formula & case & method & remark & ⁶⁷Zn NMR quadrupolar coupling parameter C_Q [MHz] \\
\hline
a-InGaZnO$_{4}$ model prepared by cooling at 270 K/ps & Zn atom (bonded to 4 O; 3.85 Å from the defect) at interstitial H (charge -1; as H on metal; nearest metals Ga at 1.7 Å, Ga at 1.8 Å, Ga at 2.5 Å, In at 2.8 Å and Ga at 3.2 Å) & LAK on r2SCAN geometries & such values missed their lab check; a learned potential made the glass; usually not the lowest form at this charge; includes a lasting rearrangement of the glass & -32.6 \\